We ran AM05 on GeMn₂V (P4/mmm) (+1.2% (100) biaxial strain) and found that its net magnetization is 0.23 μ_B/atom.
When CrN₆Nb₃Zr₂ (P3m1) (moments aligned ferromagnetically) is calculated with PBEsol, the net magnetization is 0.16 μ_B/atom.
When AuMn₅Pt₄ (P4/mmm) is calculated with PBEsol (remark: not the ground state), the net magnetization is 2.09 μ_B/atom.
When LuMn₆Se₈ (Fm3̄m) (-1% [111] uniaxial strain) is calculated with r2SCAN (remark: not the ground state), the net magnetization is 1.93 μ_B/atom.
We ran LDA on Ag₂MnS₄Si (I4̄2m) (moments aligned in the same direction) and found that its net magnetization is 0.62 μ_B/atom.
We ran LDA on NiP₂U (P4/nmm) and found that its net magnetization is 0.23 μ_B/atom.
When CrHfCN (P21/c) is calculated with PBEsol (remark: doubtful: it relaxed to a cell whose proportions differ from the given one's by over 8%), the net magnetization is 0.25 μ_B/atom.
We ran TASK on GaMnRh₂ (I4/mmm) and found that its net magnetization is 1.14 μ_B/atom.
When FeMnS₃ (P2₁/m) is calculated with r2SCAN, the net magnetization is 0.85 μ_B/atom.
We ran PBEsol on Br₂CuFeI₂ (P1) and found that its net magnetization is 0.00 μ_B/atom.
We ran PBEsol on rhombohedral EuFO and found that its net magnetization is 2.00 μ_B/atom.
When FeNiPt₂ (Imm2) is calculated with r2SCAN, the net magnetization is 1.16 μ_B/atom.